DFT results

[ωB97M-V//ωB97X-D3(BJ)] gaseous GaF3(CO), name: carbonyltrifluorogallium (remark: not checked against measurements): vertical EA = 0.16 eV, EA_ad = 1.72 eV, VDE (anion) = 3.05 eV
[ωB97M-V//ωB97X-D3(BJ)] gaseous RuI2(CO)4, name: tetracarbonyldiiodoruthenium (remark: not checked against measurements; probably a little low, as the bonds to iodine come out too short): vertical EA = 0.86 eV, anion vertical detachment energy (anion consists of loosely bound fragments) = 3.19 eV
[PBE0-D3(BJ)//ωB97X-D3(BJ)] gaseous Ta(NEt)I3, name: (ethylimido)triiodotantalum (remark: not checked against measurements; probably a little low, as the bonds to iodine come out too short): vertical EA = 1.33 eV, VDE (anion) = 1.85 eV
[CCSD(T)//ωB97X-D3(BJ)] gaseous RhI4, name: rhodium tetraiodide (remark: not checked against measurements; probably a little low, as the bonds to iodine come out too short): vertical EA = 3.78 eV
[B2GP-PLYP-D3(BJ)//ωB97X-D3(BJ)] gaseous CoF(CO)2, name: dicarbonylfluorocobalt (remark: not checked against measurements; the double hybrid and the other functionals disagree; spin-contaminated): vertical EA = 0.52 eV
[B2GP-PLYP-D3(BJ)//ωB97X-D3(BJ)] gaseous IrF3, name: iridium trifluoride (remark: not checked against measurements): vertical EA = 2.52 eV
[CCSD(T)//ωB97X-D3(BJ)] gaseous ReS, name: rhenium monosulfide (remark: not checked against measurements; includes a large, rough spin-orbit shift; a ground state's spin is unsure): vertical EA = 2.14 eV, EA_ad = 2.15 eV
[PBE0-D3(BJ)//ωB97X-D3(BJ)] gaseous LaCl2I, name: dichloroiodolanthanum (remark: not checked against measurements; probably a little low, as the bonds to iodine come out too short): vertical EA = 1.50 eV, VDE (anion) = 1.72 eV
[PBE0-D3(BJ)//ωB97X-D3(BJ)] gaseous Si(SiCl3)Cl, name: chloro(trichlorosilyl)silicon (remark: not checked against measurements): vertical EA = 2.05 eV, EA_ad = 2.44 eV, VDE (anion) = 2.73 eV
[ωB97M-V//ωB97X-D3(BJ)] gaseous Rh(N2), name: (dinitrogen)rhodium (remark: not checked against measurements; unsure, as CCSD(T) disagrees; spin-contaminated): vertical EA = 0.33 eV
[ωB97M-V//ωB97X-D3(BJ)] gaseous FeO2, name: iron dioxide (remark: not checked against measurements; a ground state's spin is unsure): vertical EA = 2.48 eV
[ωB97M-V//ωB97X-D3(BJ)] gaseous ReI4, name: rhenium tetraiodide (remark: not checked against measurements; probably a little low, as the bonds to iodine come out too short): vertical EA = 3.02 eV, VDE (anion) = 4.24 eV
[ωB97M-V//ωB97X-D3(BJ)] gaseous MnH(CO), name: carbonylhydridomanganese (remark: not checked against measurements; spin-contaminated): vertical EA = 0.70 eV, EA_ad = 0.76 eV, VDE (anion) = 0.78 eV
[ωB97M-V//ωB97X-D3(BJ)] gaseous CoClBr2, name: dibromochlorocobalt (remark: not checked against measurements; not a one-electron transition, so may not be a spectrum's first strong band): vertical EA = 4.29 eV, VDE (anion) = 5.02 eV
[CCSD(T)//ωB97X-D3(BJ)] gaseous RuO2I, name: iododioxoruthenium (remark: not checked against measurements; probably a little low, as the bonds to iodine come out too short): vertical EA = 3.12 eV, VDE (anion) = 3.40 eV
[CCSD(T)//ωB97X-D3(BJ)] gaseous Ti(NMe2)(OH), name: (dimethylamido)(hydroxo)titanium (remark: not checked against measurements; spin-contaminated): vertical EA = 0.37 eV, EA_ad = 0.48 eV, VDE (anion) = 0.52 eV
[B2GP-PLYP-D3(BJ)//ωB97X-D3(BJ)] gaseous MoMe5, name: pentamethylmolybdenum (remark: not checked against measurements; spin-contaminated): vertical EA = 0.12 eV
[ωB97M-V//ωB97X-D3(BJ)] gaseous FeCp(OH), name: (cyclopentadienyl)(hydroxo)iron (remark: not checked against measurements): vertical EA = 0.52 eV, EA_ad = 0.67 eV, VDE (anion) = 0.82 eV
[ωB97M-V//ωB97X-D3(BJ)] gaseous Mo(EtCp)(CO), name: carbonyl(ethylcyclopentadienyl)molybdenum (remark: not checked against measurements; spin-contaminated): vertical EA = 0.53 eV
[ωB97M-V//ωB97X-D3(BJ)] gaseous SiHF, name: fluorosilylene (remark: not checked against measurements): vertical EA = 0.52 eV, VDE (anion) = 0.68 eV
[ωB97M-V//ωB97X-D3(BJ)] gaseous VOF3, name: trifluorooxovanadium (remark: not checked against measurements; unsure, as CCSD(T) disagrees): vertical EA = 2.05 eV, VDE (anion) = 3.73 eV
[B2GP-PLYP-D3(BJ)//ωB97X-D3(BJ)] gaseous CuF(OH), name: fluoro(hydroxo)copper (remark: not checked against measurements; the double hybrid and the other functionals disagree): vertical EA = 3.60 eV, EA_ad = 3.70 eV
[ωB97M-V//ωB97X-D3(BJ)] gaseous RuMe, name: methylruthenium (remark: not checked against measurements; spin-contaminated): vertical EA = 0.68 eV, EA_ad = 0.70 eV, VDE (anion) = 0.68 eV
[B2GP-PLYP-D3(BJ)//ωB97X-D3(BJ)] gaseous AlH2I, name: dihydridoiodoaluminium (remark: not checked against measurements): vertical EA = 0.21 eV, EA_ad = 0.81 eV, VDE (anion) = 1.67 eV
[r²SCAN-D4//ωB97X-D3(BJ)] gaseous SiOI2, name: diiodooxosilicon (remark: not checked against measurements): vertical EA = 0.93 eV, EA_ad = 2.31 eV, VDE (anion) = 3.12 eV
[ωB97M-V//ωB97X-D3(BJ)] gaseous Mo(MeCp)(CO)2(NO), name: dicarbonyl(methylcyclopentadienyl)(nitrosyl)molybdenum (remark: not checked against measurements): vertical EA = 0.16 eV, EA_ad = 0.81 eV, VDE (anion) = 1.62 eV
[ωB97M-V//ωB97X-D3(BJ)] gaseous FeCp, name: (cyclopentadienyl)iron (remark: not checked against measurements; a ground state's spin is unsure): vertical EA = 0.75 eV, EA_ad = 0.87 eV
[r²SCAN-D4//ωB97X-D3(BJ)] gaseous PdCl2, name: palladium dichloride (remark: not checked against measurements; an electronic state is unsure): vertical EA = 3.60 eV
[r²SCAN-D4//ωB97X-D3(BJ)] gaseous MoCl3I, name: trichloroiodomolybdenum (remark: not checked against measurements; probably a little low, as the bonds to iodine come out too short): vertical EA = 1.85 eV, VDE (anion) = 3.14 eV
[B2GP-PLYP-D3(BJ)//ωB97X-D3(BJ)] gaseous SiOClBr, name: bromochlorooxosilicon (remark: not checked against measurements): vertical EA = 0.46 eV, EA_ad = 1.88 eV, VDE (anion) = 3.08 eV
[B2GP-PLYP-D3(BJ)//ωB97X-D3(BJ)] gaseous BI, name: boron monoiodide (remark: not checked against measurements): vertical EA = 0.36 eV, EA_ad = 0.59 eV, VDE (anion) = 0.83 eV
[B2GP-PLYP-D3(BJ)//ωB97X-D3(BJ)] gaseous MoCp(OMe), name: (cyclopentadienyl)(methoxo)molybdenum (remark: not checked against measurements; spin-contaminated; an electronic state is unsure): vertical EA = 0.02 eV, EA_ad = 0.08 eV, VDE (anion) = 0.07 eV